Calculated properties

crystal & symmetry & system & theory & remark & result & measured \\
\hline
Zr₂Hf₂C₃N & No. 166 & Hf_{Zr}⁰, 32-atom cell, from the pure elements & SevenNet-l3i5 (machine-learned potential) & - & formation energy -0.27 eV & - \\
c-BN & - & (1 1 0) surface plane, 7.6 Å film & LAK & - & electron affinity 3.54 eV & BN (cubic, F-43m): electron affinity = -0.3 eV \\
beta-MoB & Cmcm & (001) surface, 9.2 Å film & CHGNet 0.3.0 (machine-learned potential) & - & surface energy γ 2.09 J/m2 & - \\
Ti2SiGe & Cmmm & (010) surface, 8.6 Å film & revPBE & doubtful: it includes the strain energy of another functional's geometry & surface energy γ 0.85 J/m2 & - \\